First-principles data

| Formula | Symmetry | Case | Functional | Result |
|---|---|---|---|---|
| ScZr₄C₄O | I4/m | spin-orbit: if heavy | DFT-r2SCAN | phonon-limited resistivity at 300 K along the most conductive direction (r2SCAN, with any spin-orbit correction) 14.50 uOhm cm; maximum-to-minimum directional resistivity ratio from r2SCAN with any spin-orbit coupling correction 1.43; Ziman resistivity ρe-ph at T = 77 K (r²SCAN plus SOC correction, if any) 0.99 uOhm cm; phonon-limited (1/ρ)(dρ/dT) at T = 300 K 0.506 % per K; Drude relaxation time at 300 K (r2SCAN, with any spin-orbit correction) 17.0 fs; ωp (r2SCAN + SOC correction, if any) 3.99 eV |
| Nb₂GaC MAX phase | P6₃/mmc | spin-orbit: if heavy | DFT-r2SCAN | phonon-limited resistivity at 300 K along the most conductive direction (r2SCAN, with any spin-orbit correction) 18.81 uOhm cm; maximum-to-minimum directional resistivity ratio from r2SCAN with any spin-orbit coupling correction 2.75; Ziman resistivity ρe-ph at T = 77 K (r²SCAN plus SOC correction, if any) 2.94 uOhm cm; relative increase in electron-phonon resistivity with temperature at 300 K in r²SCAN (spin-orbit correction included, if any) 0.400 % per K; Drude relaxation time at 300 K (r2SCAN, with any spin-orbit correction) 9.8 fs; ωp (r2SCAN + SOC correction, if any) 4.58 eV |
| nickel palladium arsenide Ni₃PdAs₄ | P-3m1 | spin-orbit: if heavy | DFT-r2SCAN | phonon-limited resistivity at 300 K along the most conductive direction (r2SCAN, with any spin-orbit correction) 22.85 uOhm cm; maximum-to-minimum directional resistivity ratio from r2SCAN with any spin-orbit coupling correction 1.33; Ziman resistivity ρe-ph at T = 77 K (r²SCAN plus SOC correction, if any) 4.94 uOhm cm; relative increase in electron-phonon resistivity with temperature at 300 K in r²SCAN (spin-orbit correction included, if any) 0.349 % per K; Drude relaxation time at 300 K (r2SCAN, with any spin-orbit correction) 5.9 fs; ωp (r2SCAN + SOC correction, if any) 5.78 eV |
| strontium copper silicide Sr₂CuSi | R3m | - | DFT-r2SCAN | phonon-limited resistivity at 300 K along the most conductive direction (r2SCAN, with any spin-orbit correction) 24.79 uOhm cm |
| Li-Mg-Ag compound LiMgAg₆ | Fm-3m | spin-orbit: if heavy | DFT-r2SCAN | phonon-limited resistivity at 300 K along the most conductive direction (r2SCAN, with any spin-orbit correction) 3.41 uOhm cm; maximum-to-minimum directional resistivity ratio from r2SCAN with any spin-orbit coupling correction 1.00; Ziman resistivity ρe-ph at T = 77 K (r²SCAN plus SOC correction, if any) 0.62 uOhm cm; relative increase in electron-phonon resistivity with temperature at 300 K in r²SCAN (spin-orbit correction included, if any) 0.356 % per K; Drude relaxation time at 300 K (r2SCAN, with any spin-orbit correction) 21.5 fs; ωp (r2SCAN + SOC correction, if any) 8.18 eV |
| LiTi₈C₇O₂ | P-3m1 | spin-orbit: if heavy | DFT-r2SCAN | phonon-limited resistivity at 300 K along the most conductive direction (r2SCAN, with any spin-orbit correction) 32.28 uOhm cm; maximum-to-minimum directional resistivity ratio from r2SCAN with any spin-orbit coupling correction 22.73; Ziman resistivity ρe-ph at T = 77 K (r²SCAN plus SOC correction, if any) 2.15 uOhm cm; phonon-limited (1/ρ)(dρ/dT) at T = 300 K 0.530 % per K; Drude relaxation time at 300 K (r2SCAN, with any spin-orbit correction) 12.7 fs; ωp (r2SCAN + SOC correction, if any) 2.86 eV |
| Li-Pd-Ag compound LiPdAg₆ | Fm-3m | spin-orbit: if heavy | DFT-r2SCAN | phonon-limited resistivity at 300 K along the most conductive direction (r2SCAN, with any spin-orbit correction) 3.75 uOhm cm; maximum-to-minimum directional resistivity ratio from r2SCAN with any spin-orbit coupling correction 1.00; Ziman resistivity ρe-ph at T = 77 K (r²SCAN plus SOC correction, if any) 0.68 uOhm cm; relative increase in electron-phonon resistivity with temperature at 300 K in r²SCAN (spin-orbit correction included, if any) 0.355 % per K; τ_Drude(300 K) 34.5 fs; ħω_p (r²SCAN) 6.15 eV |
| Ti₂B₂N | R-3m | spin-orbit: if heavy | DFT-r2SCAN | phonon-limited resistivity at 300 K along the most conductive direction (r2SCAN, with any spin-orbit correction) 13.12 uOhm cm; maximum-to-minimum directional resistivity ratio from r2SCAN with any spin-orbit coupling correction 1.53; Ziman resistivity ρe-ph at T = 77 K (r²SCAN plus SOC correction, if any) 0.87 uOhm cm; relative increase in electron-phonon resistivity with temperature at 300 K in r²SCAN (spin-orbit correction included, if any) 0.474 % per K; Drude relaxation time at 300 K (r2SCAN, with any spin-orbit correction) 8.6 fs; ωp (r2SCAN + SOC correction, if any) 5.76 eV |
| yttrium nickel silicide YNi₂Si₂ | I4/mmm | spin-orbit: if heavy | DFT-r2SCAN | phonon-limited resistivity at 300 K along the most conductive direction (r2SCAN, with any spin-orbit correction) 11.84 uOhm cm; maximum-to-minimum directional resistivity ratio from r2SCAN with any spin-orbit coupling correction 1.77; Ziman resistivity ρe-ph at T = 77 K (r²SCAN plus SOC correction, if any) 2.24 uOhm cm; relative increase in electron-phonon resistivity with temperature at 300 K in r²SCAN (spin-orbit correction included, if any) 0.380 % per K; Drude relaxation time at 300 K (r2SCAN, with any spin-orbit correction) 11.3 fs; ωp (r2SCAN + SOC correction, if any) 5.09 eV |
| MgB2C | Amm2 | spin-orbit: if heavy | DFT-r2SCAN | phonon-limited resistivity at 300 K along the most conductive direction (r2SCAN, with any spin-orbit correction) 14.65 uOhm cm; maximum-to-minimum directional resistivity ratio from r2SCAN with any spin-orbit coupling correction 1.10; Ziman resistivity ρe-ph at T = 77 K (r²SCAN plus SOC correction, if any) 0.42 uOhm cm; phonon-limited (1/ρ)(dρ/dT) at T = 300 K 0.624 % per K; Drude relaxation time at 300 K (r2SCAN, with any spin-orbit correction) 28.2 fs; ωp (r2SCAN + SOC correction, if any) 3.35 eV |
| Sc₅As₄S | Immm | - | DFT-r2SCAN | phonon-limited resistivity at 300 K along the most conductive direction (r2SCAN, with any spin-orbit correction) 17.51 uOhm cm |
| Mg₂AlB₄O | R-3m | spin-orbit: if heavy | DFT-r2SCAN | phonon-limited resistivity at 300 K along the most conductive direction (r2SCAN, with any spin-orbit correction) 3.45 uOhm cm; maximum-to-minimum directional resistivity ratio from r2SCAN with any spin-orbit coupling correction 287.03; electron-phonon resistivity at 77 K in the Ziman approximation 0.10 uOhm cm; relative increase in electron-phonon resistivity with temperature at 300 K in r²SCAN (spin-orbit correction included, if any) 0.644 % per K; Drude relaxation time at 300 K (r2SCAN, with any spin-orbit correction) 57.3 fs; ωp (r2SCAN + SOC correction, if any) 4.07 eV |
| vanadium carbide V₂C | Pnma | spin-orbit: if heavy | DFT-r2SCAN | phonon-limited resistivity at 300 K along the most conductive direction (r2SCAN, with any spin-orbit correction) 38.54 uOhm cm; maximum-to-minimum directional resistivity ratio from r2SCAN with any spin-orbit coupling correction 1.13; Ziman resistivity ρe-ph at T = 77 K (r²SCAN plus SOC correction, if any) 2.92 uOhm cm; phonon-limited (1/ρ)(dρ/dT) at T = 300 K 0.439 % per K; Drude relaxation time at 300 K (r2SCAN, with any spin-orbit correction) 29.9 fs; ωp (r2SCAN + SOC correction, if any) 2.01 eV |
| Sc3AlN | Pm-3m | spin-orbit: if heavy | DFT-r2SCAN | phonon-limited resistivity at 300 K along the most conductive direction (r2SCAN, with any spin-orbit correction) 22.53 uOhm cm; maximum-to-minimum directional resistivity ratio from r2SCAN with any spin-orbit coupling correction 1.00; Ziman resistivity ρe-ph at T = 77 K (r²SCAN plus SOC correction, if any) 1.73 uOhm cm; relative increase in electron-phonon resistivity with temperature at 300 K in r²SCAN (spin-orbit correction included, if any) 0.418 % per K; τ_Drude(300 K) 22.6 fs; ħω_p (r²SCAN) 3.10 eV |
| magnesium scandium nitride Mg₂Sc₃N₄ | R-3m | spin-orbit: if heavy | DFT-r2SCAN | phonon-limited resistivity at 300 K along the most conductive direction (r2SCAN, with any spin-orbit correction) 32.57 uOhm cm; maximum-to-minimum directional resistivity ratio from r2SCAN with any spin-orbit coupling correction 33.85; electron-phonon resistivity at 77 K in the Ziman approximation 2.67 uOhm cm; relative increase in electron-phonon resistivity with temperature at 300 K in r²SCAN (spin-orbit correction included, if any) 0.437 % per K; Drude relaxation time at 300 K (r2SCAN, with any spin-orbit correction) 21.3 fs; ωp (r2SCAN + SOC correction, if any) 2.18 eV |
| Ti-Co-Be compound TiCo₄Be₃ | Im-3m | spin-orbit: if heavy | DFT-r2SCAN | phonon-limited resistivity at 300 K along the most conductive direction (r2SCAN, with any spin-orbit correction) 8.27 uOhm cm; maximum-to-minimum directional resistivity ratio from r2SCAN with any spin-orbit coupling correction 1.00; electron-phonon resistivity at 77 K in the Ziman approximation 0.81 uOhm cm; relative increase in electron-phonon resistivity with temperature at 300 K in r²SCAN (spin-orbit correction included, if any) 0.406 % per K; Drude relaxation time at 300 K (r2SCAN, with any spin-orbit correction) 30.0 fs; ωp (r2SCAN + SOC correction, if any) 4.44 eV |